DFT results

a-InZnO (In:Zn = 2:1), O atom (bonded to 2 In and 2 Zn; 3.43 Å from the defect) at interstitial H (charge -1; as a hydroxyl; nearest metals Zn at 2.4 Å, Zn at 2.5 Å, Zn at 2.5 Å, Zn at 2.6 Å and In at 3.0 Å); r²SCAN (remark: not checked against measurements; a learned potential made the glass; it may ionize in a larger cell; metals trap two of the electrons, and in HSE06 such forms are almost never as stable as charge +1; without the cell's charged background, about 0.2 eV higher per unit of positive charge; with the core hole its sign may differ); ΔE$_B$(O 1s, initial state) with respect to the pristine-film O average -0.61 eV; O 1s binding energy shift in the initial-state approximation, relative to the same atom without the defect -0.40 eV
amorphous Ga-Zn oxide (Ga:Zn = 1:5), O atom (bonded to 1 Ga and 3 Zn; 2.62 Å from the defect) at an O vacancy (charge 0; the missing O was bonded to 2 Ga and 1 Zn; nearest metals Ga at 1.3 Å, Ga at 1.5 Å, Zn at 2.6 Å, Zn at 3.1 Å and Zn at 3.1 Å); r²SCAN (remark: not checked against measurements; a learned potential made the glass; with the core hole its sign may differ); ΔE$_B$(O 1s, initial state) with respect to the pristine-film O average 0.14 eV; O 1s binding energy shift in the initial-state approximation, relative to the same atom without the defect -0.01 eV
amorphous 1:3:6 indium-gallium-zinc oxide, O atom (bonded to 1 In, 1 Ga and 1 Zn; 3.11 Å from the defect) at an O vacancy holding two H (charge 0; as two H on metals; the missing O was bonded to 4 Zn; nearest metals Zn at 1.8 Å, Zn at 2.1 Å, Zn at 2.4 Å, Zn at 2.8 Å and Ga at 3.4 Å); r²SCAN (remark: not checked against measurements; a learned potential made the glass; with the core hole its sign may differ); ΔE$_B$(O 1s, initial state) with respect to the pristine-film O average -0.36 eV; O 1s binding energy shift in the initial-state approximation, relative to the same atom without the defect 0.01 eV
a-GaZnO (Ga:Zn = 2:1), O atom (bonded to 3 Ga; 2.95 Å from the defect) at interstitial H (charge +1; as a hydroxyl; nearest metals Zn at 2.3 Å, Ga at 2.4 Å, Ga at 2.9 Å, Zn at 3.0 Å and Ga at 3.1 Å); r²SCAN (remark: not checked against measurements; a learned potential made the glass; includes a lasting rearrangement of the glass; without the cell's charged background, about 0.2 eV higher per unit of positive charge; with the core hole its sign may differ); ΔE$_B$(O 1s, initial state) with respect to the pristine-film O average 0.30 eV; O 1s binding energy shift in the initial-state approximation, relative to the same atom without the defect 0.14 eV
amorphous In-Ga oxide (In:Ga = 1:1), O atom (bonded to 3 Ga; 3.60 Å from the defect) at an O vacancy (charge +2; the missing O was bonded to 2 In and 2 Ga; nearest metals Ga at 2.0 Å, Ga at 2.1 Å, In at 2.4 Å, In at 2.5 Å and Ga at 3.2 Å); r²SCAN (remark: not checked against measurements; a learned potential made the glass; without the cell's charged background, about 0.2 eV higher per unit of positive charge; with the core hole its sign may differ); ΔE$_B$(O 1s, initial state) with respect to the pristine-film O average 0.69 eV; O 1s binding energy shift in the initial-state approximation, relative to the same atom without the defect 0.49 eV
amorphous 2:1:2 indium-gallium-zinc oxide, O atom (bonded to 2 In, 1 Ga and 1 Zn; 2.69 Å from the defect) at interstitial H (charge -1; as a hydroxyl; nearest metals In at 2.7 Å, Zn at 2.7 Å, Zn at 2.7 Å, Ga at 2.9 Å and Zn at 3.0 Å); r²SCAN (remark: not checked against measurements; a learned potential made the glass; metals trap two of the electrons, and in HSE06 such forms are almost never as stable as charge +1; includes a lasting rearrangement of the glass; without the cell's charged background, about 0.2 eV higher per unit of positive charge; with the core hole its sign may differ); ΔE$_B$(O 1s, initial state) with respect to the pristine-film O average 0.56 eV; O 1s binding energy shift in the initial-state approximation, relative to the same atom without the defect 0.08 eV
a-InGaO (In:Ga = 1:2), O atom (bonded to 3 Ga; 3.93 Å from the defect) at an O vacancy (charge 0; the missing O was bonded to 1 In and 2 Ga; nearest metals Ga at 1.5 Å, In at 1.9 Å, Ga at 2.4 Å, In at 3.2 Å and Ga at 3.6 Å); r²SCAN (remark: not checked against measurements; a learned potential made the glass; with the core hole its sign may differ); ΔE$_B$(O 1s, initial state) with respect to the pristine-film O average 0.19 eV; O 1s binding energy shift in the initial-state approximation, relative to the same atom without the defect -0.01 eV
amorphous 3:2:1 indium-gallium-zinc oxide, O atom (bonded to 2 Ga and 1 Zn; 3.34 Å from the defect) at interstitial H (charge -1; as a hydroxyl; nearest metals In at 2.4 Å, Zn at 2.4 Å, In at 2.5 Å, Ga at 2.6 Å and In at 3.1 Å); r²SCAN (remark: not checked against measurements; a learned potential made the glass; metals trap two of the electrons, and in HSE06 such forms are almost never as stable as charge +1; without the cell's charged background, about 0.2 eV higher per unit of positive charge; with the core hole its sign may differ); ΔE$_B$(O 1s, initial state) with respect to the pristine-film O average 0.42 eV; O 1s binding energy shift in the initial-state approximation, relative to the same atom without the defect 0.13 eV
am-Ga$_2$O$_3$, O atom (bonded to 3 Ga; 3.26 Å from the defect) at an O vacancy (charge +2; the missing O was bonded to 3 Ga; nearest metals Ga at 2.4 Å, Ga at 2.7 Å, Ga at 2.8 Å, Ga at 3.0 Å and Ga at 3.0 Å); r²SCAN (remark: not checked against measurements; a learned potential made the glass; without the cell's charged background, about 0.2 eV higher per unit of positive charge; with the core hole its sign may differ); ΔE$_B$(O 1s, initial state) with respect to the pristine-film O average 0.08 eV; O 1s binding energy shift in the initial-state approximation, relative to the same atom without the defect -0.03 eV
amorphous 3:1:1 indium-gallium-zinc oxide, O atom (bonded to 3 In and 1 Zn; 2.61 Å from the defect) at an O vacancy holding one H (charge -1; as H on metal; the missing O was bonded to 4 In; nearest metals In at 2.2 Å, In at 2.3 Å, In at 2.5 Å, In at 2.6 Å and Ga at 3.5 Å); r²SCAN (remark: not checked against measurements; a learned potential made the glass; it may ionize in a larger cell; metals trap two of the electrons, and in HSE06 such forms are almost never as stable as charge +1; without the cell's charged background, about 0.2 eV higher per unit of positive charge; with the core hole its sign may differ); ΔE$_B$(O 1s, initial state) with respect to the pristine-film O average 0.35 eV; O 1s binding energy shift in the initial-state approximation, relative to the same atom without the defect 0.43 eV
amorphous In-Ga oxide (In:Ga = 1:5), O atom (bonded to 3 Ga; 2.58 Å from the defect) at interstitial H (charge +1; as a hydroxyl; nearest metals Ga at 2.5 Å, Ga at 2.6 Å, In at 2.8 Å, Ga at 2.8 Å and In at 2.9 Å); r²SCAN (remark: not checked against measurements; a learned potential made the glass; without the cell's charged background, about 0.2 eV higher per unit of positive charge; with the core hole its sign may differ); ΔE$_B$(O 1s, initial state) with respect to the pristine-film O average 0.54 eV; O 1s binding energy shift in the initial-state approximation, relative to the same atom without the defect 0.02 eV
a-InZnO (In:Zn = 1:2), O atom (bonded to 1 In and 3 Zn; 3.26 Å from the defect) at interstitial H (charge -1; as H on metal; nearest metals Zn at 1.6 Å, In at 1.8 Å, Zn at 2.4 Å, Zn at 2.9 Å and Zn at 3.1 Å); r²SCAN (remark: not checked against measurements; a learned potential made the glass; usually not the lowest form at this charge; without the cell's charged background, about 0.2 eV higher per unit of positive charge; with the core hole its sign may differ); ΔE$_B$(O 1s, initial state) with respect to the pristine-film O average 0.25 eV; O 1s binding energy shift in the initial-state approximation, relative to the same atom without the defect -0.05 eV
amorphous 2:3:1 indium-gallium-zinc oxide, O atom (bonded to 1 In and 2 Ga; 2.82 Å from the defect) at an O vacancy (charge +2; the missing O was bonded to 2 In and 2 Ga; nearest metals Ga at 2.1 Å, In at 2.3 Å, Ga at 2.4 Å, In at 2.7 Å and Ga at 3.3 Å); r²SCAN (remark: not checked against measurements; a learned potential made the glass; without the cell's charged background, about 0.2 eV higher per unit of positive charge; with the core hole its sign may differ); ΔE$_B$(O 1s, initial state) with respect to the pristine-film O average -0.26 eV; O 1s binding energy shift in the initial-state approximation, relative to the same atom without the defect 0.38 eV
amorphous InGaZnO4, O atom (bonded to 1 In, 1 Ga and 1 Zn; 2.66 Å from the defect) at an O vacancy (charge +2; the missing O was bonded to 1 In and 2 Zn; nearest metals Zn at 2.0 Å, In at 2.2 Å, Zn at 2.4 Å, Ga at 2.7 Å and Ga at 2.7 Å); r²SCAN (remark: not checked against measurements; a learned potential made the glass; without the cell's charged background, about 0.2 eV higher per unit of positive charge; with the core hole its sign may differ); ΔE$_B$(O 1s, initial state) with respect to the pristine-film O average 0.24 eV; O 1s binding energy shift in the initial-state approximation, relative to the same atom without the defect 0.28 eV
amorphous 2:1:3 indium-gallium-zinc oxide, O atom (bonded to 1 In and 3 Zn; to 2 In and 2 Zn without the defect; 2.82 Å from the defect) at interstitial H (charge -1; as a hydroxyl; nearest metals Zn at 2.5 Å, Zn at 2.6 Å, In at 2.8 Å, Ga at 3.0 Å and In at 3.2 Å); r²SCAN (remark: not checked against measurements; a learned potential made the glass; it may ionize in a larger cell; metals trap two of the electrons, and in HSE06 such forms are almost never as stable as charge +1; includes a lasting rearrangement of the glass; without the cell's charged background, about 0.2 eV higher per unit of positive charge; with the core hole its sign may differ); ΔE$_B$(O 1s, initial state) with respect to the pristine-film O average -0.15 eV; O 1s binding energy shift in the initial-state approximation, relative to the same atom without the defect 0.27 eV
amorphous In-Ga-Zn oxide (In:Ga:Zn = 1:1:2), O atom (bonded to 2 Ga and 1 Zn; 3.45 Å from the defect) at interstitial H (charge -1; as a hydroxyl; nearest metals Ga at 2.3 Å, Zn at 2.4 Å, In at 3.0 Å, Ga at 3.1 Å and In at 3.1 Å); r²SCAN (remark: not checked against measurements; a learned potential made the glass; it may ionize in a larger cell; metals trap two of the electrons, and in HSE06 such forms are almost never as stable as charge +1; without the cell's charged background, about 0.2 eV higher per unit of positive charge; with the core hole its sign may differ); ΔE$_B$(O 1s, initial state) with respect to the pristine-film O average 0.17 eV; O 1s binding energy shift in the initial-state approximation, relative to the same atom without the defect -0.15 eV